When Ga on the N site in gallium nitride (GaN) (net spin 0 μB at charge +4 and 1 μB at charge +3) is calculated with DD-r2SCAN (remark: one charge is never the lowest (negative U); such values missed their lab check), the emission linewidth at 0 K for electron capture by the +4 charge state is 0.40 eV.
We ran r2SCAN-D4//ωB97X-D3(BJ) on the gas-phase dissociative electron attachment e⁻ + GeMe(NMe2) → GeMe + NMe2⁻ (remark: not checked against measurements) and found that its thermodynamic threshold (T = 0 K) is 2.73 eV.
When the gas-phase reaction SiCl3(CH2CH2CH3) + Si(NH2)3 → SiCl2(CH2CH2CH3) + SiCl(NH2)3 (second reactant: a molecular model of a K centre, which is a threefold Si with an unpaired electron; surface modeled: silicon nitride) is calculated with transition-state theory with Eckart tunneling on ωB97M-V//ωB97X-D3(BJ) (remark: not checked against measurements), the log10 rate constant (cm3 molecule-1 s-1, 100 °C, high-P limit) is -21.3, the log10 rate constant (cm3 molecule-1 s-1, 200 °C, high-P limit) is -20.1, the log10 rate constant (cm3 molecule-1 s-1, 300 °C, high-P limit) is -19.3 and the log10 rate constant (cm3 molecule-1 s-1, 400 °C, high-P limit) is -18.7.
We ran DFT (r2SCAN) on Sn-site Sr in inverse spinel Zn2SnO4 in P4_122 and found that its number of unpaired electrons per defect of charge 0 is 0.0, its number of unpaired electrons per defect of charge -1 is 1 and its number of unpaired electrons per defect of charge -2 is 0.0.